DFT results

Within PBEsol, a (101)-oriented Ni$_{2}$TlS$_{2}$ surface [I4/mmm] (3.6 Å slab) is found to have an E$_{surf}$ of 0.5 J m-2.
Within PBE, Pb-site Tl in PZT 50/50 [Pmm2] (on 1 of 8 sublattice sites) (remark: doubtful: it includes the strain energy of another functional's geometry) is found to have a substitution energy E$_{sub}$ of 2.0 eV.